r²SCAN+rVV10 predicts that W adatom on free-standing single-layer 1H-MoS₂ with a 21.8° tilt boundary of 5- and 7-fold rings containing Mo-Mo bonds (saddle-point geometry for through-sheet diffusion) (remark: the spin state depends on the k-mesh) has a Hirshfeld moment on W of 0.04 μ_B and a net spin magnetization of 2 μ_B.